Computed values

crystal, space group, case, method, remark, result
Ti₂AuB₂, "Cmmm, orthorhombic", -, r2SCAN+SOC, -, volume 11.7 Å³/atom
Zr₂IrNi₃, "R3̄m, rhombohedral", -, SevenNet-0 (machine-learned potential), -, elastic constant C44 40.48 GPa; Poisson's ratio (Hill average) 0.377; longitudinal speed of sound in a polycrystal 4.884 km/s; transverse speed of sound in a polycrystal 2.169 km/s; elastic Debye temperature 297.5 K
Ga₅N₂As₃, "R3m, rhombohedral", under 12 GPa, DFT (r2SCAN), without LO-TO splitting, highest zone-center phonon 673 cm-1
SiC₃O₈, "C2, monoclinic", -, DFT-PBEsol, -, formation energy -1.42 eV/atom
RhPt₃, "P4/mmm, tetragonal", -, AM05, -, volume 14.6 Å³/atom
Y2ScIn3Se6, C2/m, -, DFT-PBEsol, doubtful: it relaxed to a cell whose proportions differ from the given one's by over 8%, bulk modulus 44 GPa
AgInGeSe₄, "I4̄, tetragonal", -, MACE-MPA-0 (machine-learned potential), -, volume 27.6 Å³/atom
Ti₄PAsBiSb, "P2/m, monoclinic", under biaxial strain of +1.5% in the (001) plane, DFT-PBEsol, without LO-TO splitting, highest zone-center phonon 441 cm-1
Nb2CuCS2, P3m1, "-1.5% biaxial strain in the (11-20) plane, other dimensions held", r2SCAN+SOC, -, "density of states within about 0.2 eV of the Fermi level 0.240 states/eV per atom; energy relative to the unstrained cell 8.669 meV/atom; mean in-plane stress, positive in tension -6.550 GPa"
Cd₆S₃SeTe₂, "C2/m, monoclinic", -, DFT-PBEsol, -, calculated band gap 0.00 eV
RhAg₃Zn₄, "P4/mmm, tetragonal", -, r2SCAN-L, -, density of states within about 0.2 eV of the Fermi level 0.264 states/eV per atom
ScGeSb, "P4/nmm, tetragonal", -, DFT-PBEsol, doubtful, Drude plasma energy (along c) 3.399 eV
BaY₂O₂, "I4/mmm, tetragonal", -, DFT-PBEsol, -, calculated band gap 0.00 eV
ZrTi₂Se₆, "R3̄, rhombohedral", under biaxial strain of +1.5% in the (0001) plane, r2SCAN+D3(BJ), -, volume 23.6 Å³/atom
MnPt₃Ga₂, "P3̄m1, trigonal", -, DFT-PBEsol, not the ground state, magnetic moment 0.64 μB/atom
Sn₃TeSe₅, "R3, rhombohedral", -, r2SCAN+rVV10, -, calculated smallest direct gap 0.780 eV